[MACE-MPA-0 (machine-learned potential)] Al1 C2 Ga3 La2 Mn4 (I4mm, tetragonal): shear modulus (VRH average) = 69.42 GPa, polycrystalline Young's modulus (Hill) = 169.5 GPa, highest phonon frequency at q = 0 for the cell used in the calculation = 514.0 1/cm, LaMn₂Al₂C–LaMn₂Ga₂C mixing energy (P4/mmm endmembers as reference) = -0.733 meV atom⁻¹, polycrystalline Poisson's ratio ν (Hill average) = 0.221, vL (polycrystal) = 5.324 km s⁻¹
[r²SCAN] Cs2 F6 Rb1 W1 (Fm-3m, cubic) (remark: without LO-TO splitting): ω_max(Γ) = 537 1/cm
[HSE06+BSE] Ag1 Al1 Cl6 Rb2 (Fm-3m, cubic): binding energy Eb of the lowest-energy direct exciton = 0.821 eV, index of refraction n at a wavelength of 589 nm accounting for electron-hole attraction = 1.884
[DD-PBE0+SOC] At1 La3 O4 (P4/mmm, tetragonal): calculated direct band gap = 3.587 eV